Simulation summary

## low quartz (silicon dioxide), pair made of C replacing O and Cu in an interstitial position, lowest formation energy configuration for each q
DD-r2SCAN results
remark: not checked against measurements
relaxation volume in charge state 0: 27.1 Å³

## amorphous phase of In-Ga-Zn-O with 10:1:1 cation stoichiometry, Ga atom (neighbours O at 1.81, 1.81, 1.91 and 2.00 Å; nearest metal In at 2.85 Å; 2.14 Å from the defect) at an O vacancy (charge +2; the missing O was bonded to 2 In and 1 Ga; nearest metals Ga at 2.1 Å, In at 2.4 Å, In at 2.4 Å, Zn at 2.9 Å and In at 3.5 Å)
r²SCAN results
remark: such values missed their lab check; a learned potential made the glass; the sign means little, as η is near 1
⁷¹Ga NMR quadrupolar coupling parameter C_Q: 39.2 MHz
quadrupolar asymmetry: 0.97